Computed values

* cubic intermetallic TiFe4Ga [F-43m]: r2SCAN plasma frequency 3.42 eV, rms Fermi velocity 3.66 ×10⁵ m/s, resistivity times mean free path 16.7 ×10⁻¹⁶ Ω m², spin polarisation of current 64 %
* TlPbMnCl6 [P1]: r2SCAN+U+rVV10 field gradient Vzz (Tl) 4.45 ×10²¹ V/m², field gradient's asymmetry (Tl) 0.75, field gradient Vzz (Pb) 13.2 ×10²¹ V/m², field gradient's asymmetry (Pb) 0.93, field gradient Vzz (Mn) -1.89 ×10²¹ V/m², field gradient's asymmetry (Mn) 0.28
* orthorhombic C2 Si1 Zr4 [Cmcm]: r2SCAN nearest neighbours (Zr–C) 2.28 Å, nearest neighbours (Zr–Si) 2.65 Å
* Na4BeCl6 [Cc]: r2SCAN+rVV10 field gradient Vzz (Be) -0.115 ×10²¹ V/m², field gradient's asymmetry (Be) 0.68, quadrupole coupling size (Be) 0.148 MHz, highest NQR line (Be) 0.079 MHz
* Rb3RuF6 [P-1]: r2SCAN shifted to the HSE06 gap refractive index at long wavelengths 1.49, electronic permittivity 2.23, refractive index at 589 nm 1.50, birefringence at long wavelengths 0.012, birefringence at 589 nm 0.013, onset of direct absorption at 1 per μm 7.08 eV
* monoclinic Ba1 Ca1 O9 P2 V1 [P2_1/c]: r2SCAN+U shifted to the HSE06 gap refractive index at 589 nm (at 36° from a) 1.72, refractive index at 589 nm (along b) 1.73, refractive index at 589 nm (at 25° from c) 1.82
* tetragonal lanthanum iridium palladium antimonide LaIrPdSb2 [P4/nmm]: r2SCAN states at Fermi level with spin-orbit coupling 0.38 per eV per atom
* tetragonal intermetallic LaScIn2 [P4/mmm]: r2SCAN mean Bader charge (La) 1.11 e, mean Bader charge (Sc) 1.37 e, mean Bader charge (In) -1.24 e
* monoclinic Ca1 Mo1 O6 Sb1 [C2/c]: HSE06 calculated least direct gap 1.87 eV
* tetragonal intermetallic La2Pd3AuZn4 [P-4m2]: r2SCAN mean Bader charge (La) 1.62 e, mean Bader charge (Pd) -0.92 e, mean Bader charge (Au) -0.93 e, mean Bader charge (Zn) 0.11 e
* tetragonal potassium palladium bromide K2PdBr5 [I4mm]: r2SCAN+rVV10 hole mass (in the ab plane) 1.2 m_e, hole mass (along c) 1.6 m_e
* tetragonal barium calcium bismuth arsenide BaCa2BiAs [P4mm]: r2SCAN+rVV10 mean electron mass 0.26 m_e